Al₂Ru₄TaTi (space group P4/mmm, tetragonal) by GAM → theoretical bandgap 0.00 eV
Sn₂TiHfS₄Se₄ (space group P1, triclinic) by LDA → average DOS within approximately ±0.4 eV of the Fermi level 0.279 states/eV per atom
WTaCSe₂ (space group P3m1, trigonal) by rev-vdW-DF2 → lowest zone-center optical phonon frequency (negative if imaginary) 103.5 cm⁻¹
Zr₄Se₃S (space group I4mm, tetragonal) by PET-OMAD-S (machine-learned potential) → formation energy per atom -1.39 eV per atom
ScZn2SbO6 (space group R3) by PBEsol → hole effective mass (harmonic mean over directions) 3.643 m_e, G_VRH 77.47 GPa, VRH Young's modulus 203.5 GPa, stiffness matrix element C11 310.1 GPa, stiffness matrix element C12 147.9 GPa
Ca₂RbCsAsSb (space group P4mm, tetragonal) by r2SCAN+D4 → static ε_r 10.8
TiHfCSb (space group P-6m2, hexagonal), at the lattice parameters of HfZrCSb by PBEsol+DMFT → largest paramagnetic-state d-shell local moment at long times 0.152 Bohr magnetons, largest unscreened (instantaneous) d-shell local moment 1.584 Bohr magnetons, quasiparticle mass enhancement 1.097
LuCsS₂ (space group P6₃/mmc, hexagonal) by LDA (remark: doubtful: it includes the strain energy of another functional's geometry) → formation energy per atom -1.95 eV per atom